DFT results

* RhCr2Ta3 (space group P4/mmm, #123): SevenNet-l3i5 (machine-learned potential) GH 25.83 GPa, polycrystalline Young's modulus (Hill) 74.53 GPa, C11 266.5 GPa, C12 189.2 GPa, C13 189.9 GPa, C33 293.6 GPa
* Pt5Rh3 (space group I-4m2, #119): PET-OMAD-S (machine-learned potential) GH 105.6 GPa, polycrystalline Young's modulus (Hill) 280.1 GPa, C11 379.3 GPa, C12 214.3 GPa, C13 211.6 GPa, C33 377.7 GPa
* Ga3AlN3P (space group Ima2): MACE-MPA-0+D3(BJ) (machine-learned potential) GH 57.91 GPa, polycrystalline Young's modulus (Hill) 149.1 GPa, largest normal-mode wavenumber at the simulation cell's Brillouin-zone center 562.1 cm-1, energy per atom referenced to the R3m atomic arrangement 5.621 meV per atom, polycrystalline Poisson's ratio ν (Hill average) 0.287, empirical Vickers hardness estimate 8.745 GPa
* AlGa6PSb6 (space group Imm2, #44): PET-OMAD-S (machine-learned potential) GH 27.66 GPa, polycrystalline Young's modulus (Hill) 70.44 GPa, polycrystalline Poisson's ratio ν (Hill average) 0.273, empirical Vickers hardness estimate 4.177 GPa, vL (polycrystal) 4.100 km/s, vt (polycrystal) 2.291 km/s
* KTlBiH (space group P3m1): r2SCAN GH 10.66 GPa, polycrystalline Young's modulus (Hill) 26.73 GPa, C11 49.37 GPa, C12 19.96 GPa, C13 9.05 GPa, C33 16.70 GPa
* SnTiO4 (space group I-4m2, #119): PBEsol GH 46.93 GPa, polycrystalline Young's modulus (Hill) 129.5 GPa, C11 313.3 GPa, C12 108.0 GPa, C13 140.2 GPa
* VCr7 (space group I4/mmm): SevenNet-l3i5 (machine-learned potential) GH 79.54 GPa, polycrystalline Young's modulus (Hill) 215.4 GPa, C11 363.2 GPa, C12 159.5 GPa, C13 209.5 GPa, C33 333.9 GPa
* Mn3Si2 (space group R-3m): SevenNet-l3i5 (machine-learned potential) GH 33.43 GPa, polycrystalline Young's modulus (Hill) 94.23 GPa, C11 216.0 GPa, C12 181.0 GPa, C13 119.5 GPa, C33 289.5 GPa